| formula | symmetry | system | theory | remark | result |
|---|---|---|---|---|---|
| Cu3AsTe4 | I-42m | substitutional Ge on the As site (GeAs), site fraction 1/4 | DFT (r2SCAN) | - | lattice constant a 5.969 Å; unit-cell edge length c 11.86 Å; ⟨dNN⟩ (dopant site, 4-fold coordination) 2.644 Å; volumetric strain based on volume per atom -0.409 % |
| ZnIn2SnP4 | I-42m | substitutional Ti on the In site (TiIn), site fraction 1/8 | DFT (r2SCAN) | - | lattice constant a 5.750 Å; unit-cell edge length c 11.60 Å; ⟨dNN⟩ (dopant site, 4-fold coordination) 2.452 Å; volumetric strain based on volume per atom -0.721 % |
| ZrSeTe | - | I substituting for Se in a sheet, 1 in 12 | DFT (r2SCAN) | - | lattice constant a 3.924 Å; z_max − z_min of the atomic positions 3.685 Å; ⟨dNN⟩ (dopant site, 3-fold coordination) 3.076 Å; areal strain based on area per atom 0.032 % |
| CaMg2Cu2 | - | (010)-oriented slab, thickness t ≈ 9 Å (ordered-cell indices) | DFT (PBEsol) | - | lattice constant a 4.174 Å; cell parameter along the b axis 5.377 Å; average nearest-neighbour interatomic distance 2.648 Å; z_max − z_min of the atomic positions 6.657 Å |
| TlScO2 | Ima2 | - | hybrid DFT (HSE06) | - | lattice constant a 6.152 Å; cell parameter along the b axis 8.461 Å; unit-cell edge length c 5.628 Å; mass per unit volume 6.379 g/cm^3; average nearest-neighbour interatomic distance 2.133 Å; average distance from Tl to its 3 nearest neighbors 2.626 Å |
| La2RuAlO6 | R-3 | - | DFT (r2SCAN) | - | lattice constant a 5.554 Å; unit-cell edge length c 13.12 Å; mass per unit volume 7.131 g/cm^3; average nearest-neighbour interatomic distance 2.018 Å; smallest interatomic separation 1.897 Å |
| Ge4SSeTe2 | R3m | substitutional P on the Te site (PTe) (site 1 of 2), site fraction 1/8 | DFT (r2SCAN) | - | lattice constant a 3.965 Å; unit-cell edge length c 43.10 Å; ⟨dNN⟩ (dopant site, 6-fold coordination) 2.807 Å; volumetric strain based on volume per atom -2.615 % |
| SrRhAs | P63/mmc | substitutional La on the Sr site (LaSr), site fraction 1/8 | DFT (r2SCAN) | - | lattice constant a 4.194 Å; unit-cell edge length c 9.042 Å; ⟨dNN⟩ (dopant site, 12-fold coordination) 3.276 Å; volumetric strain based on volume per atom -0.695 % |
| strontium titanium trioxide | Imma | substitutional Sb on the Ti site (SbTi), site fraction 1/6 | DFT (r2SCAN) | - | lattice constant a 5.559 Å; cell parameter along the b axis 7.833 Å; unit-cell edge length c 5.567 Å; ⟨dNN⟩ (dopant site, 6-fold coordination) 1.962 Å; volumetric strain based on volume per atom 1.690 % |
| In2Ga4As3Sb3 | P31m | - | DFT (r2SCAN) | - | lattice constant a 7.383 Å; unit-cell edge length c 7.026 Å; mass per unit volume 5.501 g/cm^3; average nearest-neighbour interatomic distance 2.544 Å; smallest interatomic separation 2.470 Å |
| Ag7Al | Fm-3m | substitutional Si on the Al site (SiAl), site fraction 1/4 | DFT (r2SCAN) | - | lattice constant a 8.159 Å; ⟨dNN⟩ (dopant site, 12-fold coordination) 2.886 Å; volumetric strain based on volume per atom -0.144 % |
| CaCo4As2 | P42/mnm | - | DFT (r2SCAN) | - | lattice constant a 7.244 Å; unit-cell edge length c 3.821 Å; mass per unit volume 7.049 g/cm^3; average nearest-neighbour interatomic distance 2.474 Å; smallest interatomic separation 2.404 Å |
| Cu2ZnSnS3Se | P1 | substitutional As on the S site (AsS) (site 2 of 3), site fraction 1/12 | DFT (r2SCAN) | - | lattice constant a 5.490 Å; cell parameter along the b axis 5.492 Å; unit-cell edge length c 6.754 Å; ⟨dNN⟩ (dopant site, 4-fold coordination) 2.406 Å; volumetric strain based on volume per atom 0.830 % |
| Y3Au2Al3 | P31m | substitutional Pd on the Au site (PdAu), site fraction 1/6 | DFT (r2SCAN) | - | lattice constant a 7.245 Å; unit-cell edge length c 3.921 Å; ⟨dNN⟩ (dopant site, 9-fold coordination) 2.898 Å; volumetric strain based on volume per atom -0.646 % |
| LiSr3IrO6 | R-3c | substitutional Na on the Sr site (NaSr), site fraction 1/12 | DFT (r2SCAN) | - | lattice constant a 9.628 Å; unit-cell edge length c 11.06 Å; ⟨dNN⟩ (dopant site, 8-fold coordination) 2.645 Å; volumetric strain based on volume per atom -0.523 % |
| bismuth chromite | Pnma | substitutional Sn on the Bi site (SnBi), site fraction 1/8 | hybrid DFT (HSE06) | not the ground state | lattice constant a 5.557 Å; cell parameter along the b axis 7.703 Å; unit-cell edge length c 5.375 Å; ⟨dNN⟩ (dopant site, 8-fold coordination) 2.485 Å; volumetric strain based on volume per atom -0.560 % |
| Ca4PtBiO | I4mm | - | DFT (r2SCAN) | - | lattice constant a 4.629 Å; unit-cell edge length c 16.05 Å |
| Rb2AcLaS4 | P2/m | - | DFT (r2SCAN) | - | lattice constant a 7.601 Å; cell parameter along the b axis 4.388 Å; unit-cell edge length c 8.082 Å |
| TaVO5 | Pnma | substitutional Al on the vanadium site (Al(V)), site fraction 1/4 | DFT (r2SCAN) | - | lattice constant a 11.94 Å; cell parameter along the b axis 5.556 Å; unit-cell edge length c 6.979 Å; ⟨dNN⟩ (dopant site, 4-fold coordination) 1.741 Å; volumetric strain based on volume per atom 0.512 % |
| ZrTiTe4 | P2/m | substitutional Ca on the Ti site (CaTi), site fraction 1/4 | r2SCAN+rVV10 | - | lattice constant a 6.615 Å; cell parameter along the b axis 3.973 Å; unit-cell edge length c 6.857 Å; ⟨dNN⟩ (dopant site, 6-fold coordination) 3.056 Å; volumetric strain based on volume per atom 3.303 % |
| Pt3Ni5 | Cmmm | - | DFT (PBEsol) | - | lattice constant a 7.191 Å; cell parameter along the b axis 7.385 Å; unit-cell edge length c 3.696 Å; mass per unit volume 14.87 g/cm^3; average nearest-neighbour interatomic distance 2.547 Å; average distance from Pt to its 12 nearest neighbors 2.596 Å |
| Ta4Nb5Rh | P4/mmm | - | DFT (r2SCAN) | - | lattice constant a 3.277 Å; unit-cell edge length c 16.35 Å; mass per unit volume 12.21 g/cm^3; average nearest-neighbour interatomic distance 2.822 Å; smallest interatomic separation 2.789 Å |
| Ta2W4Mo | R-3m | - | DFT (r2SCAN) | - | lattice constant a 4.508 Å; unit-cell edge length c 19.52 Å |
| Ba2LuTaO6 | Fm-3m | W substituting for Ta, 1 in 4 | DFT (r2SCAN) | - | lattice constant a 8.373 Å; ⟨dNN⟩ (dopant site, 6-fold coordination) 1.975 Å; volumetric strain based on volume per atom -0.432 % |